Calculated properties

rev-vdW-DF2 run on surface reaction BOC(CF3)(CHC(CF3)(O))(ads) → hfac(ads) + B(ads) on Rh(100), hfac: hexafluoroacetylacetonate finished: B-O distance in the transition state (breaking bond) = 2.00 Å, magnitude of the transition state's imaginary frequency (rigid slab) = 308 cm-1, net Bader charge on the adsorbate in the transition state = -0.68 e, zero-point correction to the forward barrier = -0.04 eV